First-principles data

With r2SCAN+rVV10, we obtain for C4H10ClNO (P-1) a ⟨V_Bader⟩(C) of 8.2 Å3, a ⟨V_Bader⟩(H) of 5.3 Å3, a ⟨V_Bader⟩(O) of 14.5 Å3, a ⟨V_Bader⟩(N) of 12.4 Å3 and a ⟨V_Bader⟩(Cl) of 35.5 Å3.
With r²SCAN, we obtain for U6Co12Ge4C (Im-3m, #229) a ⟨V_Bader⟩(U) of 18.6 Å3, a ⟨V_Bader⟩(Co) of 11.8 Å3, a ⟨V_Bader⟩(Ge) of 16.5 Å3 and a ⟨V_Bader⟩(C) of 12.1 Å3.
With r²SCAN, we obtain for TaMo (Pm-3m, #221) a ⟨V_Bader⟩(Ta) of 15.5 Å3 and a ⟨V_Bader⟩(Mo) of 17.8 Å3.
With r2SCAN+rVV10, we obtain for C20H16Cl2N4O8Pt (P-1, #2) a ⟨V_Bader⟩(N) of 11.7 Å3, a ⟨V_Bader⟩(H) of 5.4 Å3, a ⟨V_Bader⟩(Pt) of 24.8 Å3, a ⟨V_Bader⟩(C) of 10.1 Å3, a ⟨V_Bader⟩(O) of 16.6 Å3 and a ⟨V_Bader⟩(Cl) of 5.4 Å3.
With r²SCAN, we obtain for Pd2B (Pnnm, #58) a ⟨V_Bader⟩(Pd) of 15.8 Å3 and a ⟨V_Bader⟩(B) of 6.5 Å3.
With r²SCAN, we obtain for NaGe3P3 (Pmc21) a ⟨V_Bader⟩(Na) of 10.4 Å3, a ⟨V_Bader⟩(Ge) of 20.8 Å3 and a ⟨V_Bader⟩(P) of 28.9 Å3.
With r²SCAN, we obtain for Sc3PtN (Pm-3m, #221) a ⟨V_Bader⟩(Sc) of 10.7 Å3, a ⟨V_Bader⟩(Pt) of 36.5 Å3 and a ⟨V_Bader⟩(N) of 13.4 Å3.
With r²SCAN, we obtain for Sc3CoNi (Pmmn, #59) a ⟨V_Bader⟩(Sc) of 12.6 Å3, a ⟨V_Bader⟩(Co) of 25.4 Å3 and a ⟨V_Bader⟩(Ni) of 25.3 Å3.
With r2SCAN+U, we obtain for ferric arsenate (FeAsO4) (I-4, #82) a ⟨V_Bader⟩(Fe) of 10.1 Å3, a ⟨V_Bader⟩(As) of 7.9 Å3 and a ⟨V_Bader⟩(O) of 19.2 Å3.
With r²SCAN, we obtain for Nb4AuSnB2 (P-6m2, #187) a ⟨V_Bader⟩(Nb) of 14.0 Å3, a ⟨V_Bader⟩(Au) of 23.1 Å3, a ⟨V_Bader⟩(Sn) of 23.9 Å3 and a ⟨V_Bader⟩(B) of 12.2 Å3.
Calculations on indium triphosphide (InP3) (R-3m, #166) with r²SCAN yield a ⟨V_Bader⟩(In) of 18.9 Å3 and a ⟨V_Bader⟩(P) of 20.9 Å3.
Calculations on Y2Pd9Sn (P4/mmm) with r²SCAN yield a ⟨V_Bader⟩(Y) of 13.2 Å3, a ⟨V_Bader⟩(Pd) of 17.7 Å3 and a ⟨V_Bader⟩(Sn) of 15.6 Å3.
Calculations on Ti3RhPdIn3 (P-6) with r²SCAN yield a ⟨V_Bader⟩(Ti) of 11.2 Å3, a ⟨V_Bader⟩(Rh) of 21.4 Å3, a ⟨V_Bader⟩(Pd) of 21.6 Å3 and a ⟨V_Bader⟩(In) of 22.2 Å3.
Calculations on Y2AlB2 (Cmmm, #65) with r²SCAN yield a ⟨V_Bader⟩(Y) of 15.1 Å3, a ⟨V_Bader⟩(Al) of 24.2 Å3 and a ⟨V_Bader⟩(B) of 14.0 Å3.
Calculations on BaPt4Au8 (I4/mmm, #139) with r²SCAN yield a ⟨V_Bader⟩(Ba) of 22.3 Å3, a ⟨V_Bader⟩(Pt) of 17.7 Å3 and a ⟨V_Bader⟩(Au) of 19.0 Å3.
Calculations on Zn2FeWO6 (P1, #1) with r2SCAN+U yield a ⟨V_Bader⟩(Zn) of 9.5 Å3, a ⟨V_Bader⟩(Fe) of 9.4 Å3, a ⟨V_Bader⟩(W) of 8.6 Å3 and a ⟨V_Bader⟩(O) of 12.0 Å3.
Calculations on RbCu2VS4 (Ama2) with r²SCAN yield a ⟨V_Bader⟩(Rb) of 28.7 Å3, a ⟨V_Bader⟩(Cu) of 13.4 Å3, a ⟨V_Bader⟩(V) of 9.3 Å3 and a ⟨V_Bader⟩(S) of 29.7 Å3.
Calculations on Ba2YCo2F11 (P32, #145) with r2SCAN+U yield a ⟨V_Bader⟩(Ba) of 23.5 Å3, a ⟨V_Bader⟩(Y) of 12.2 Å3, a ⟨V_Bader⟩(Co) of 9.7 Å3 and a ⟨V_Bader⟩(F) of 14.0 Å3.
With r2SCAN+rVV10, we obtain for La2Sn3Bi3 (Pmmm, #47) a ⟨V_Bader⟩(La) of 23.4 Å3, a ⟨V_Bader⟩(Sn) of 29.7 Å3 and a ⟨V_Bader⟩(Bi) of 32.4 Å3.
With r²SCAN, we obtain for Nb4Ru5Ir4 (I4/m, #87) a ⟨V_Bader⟩(Nb) of 12.3 Å3, a ⟨V_Bader⟩(Ru) of 15.3 Å3 and a ⟨V_Bader⟩(Ir) of 17.3 Å3.
With r2SCAN+rVV10, we obtain for NaTlAg2Te2 (P-3m1) a ⟨V_Bader⟩(Na) of 9.9 Å3, a ⟨V_Bader⟩(Tl) of 29.9 Å3, a ⟨V_Bader⟩(Ag) of 24.2 Å3 and a ⟨V_Bader⟩(Te) of 38.0 Å3.
With r²SCAN, we obtain for Zn4Ga9Al11 (Cmmm) a ⟨V_Bader⟩(Zn) of 17.1 Å3, a ⟨V_Bader⟩(Ga) of 19.5 Å3 and a ⟨V_Bader⟩(Al) of 14.2 Å3.
Calculations on CrPd3Au2 (Cmmm, #65) with r²SCAN yield a ⟨V_Bader⟩(Cr) of 10.8 Å3, a ⟨V_Bader⟩(Pd) of 15.8 Å3 and a ⟨V_Bader⟩(Au) of 18.0 Å3.
Calculations on LiRaRhF6 (P312) with r²SCAN yield a ⟨V_Bader⟩(Li) of 3.1 Å3, a ⟨V_Bader⟩(Ra) of 30.3 Å3, a ⟨V_Bader⟩(Rh) of 12.1 Å3 and a ⟨V_Bader⟩(F) of 15.7 Å3.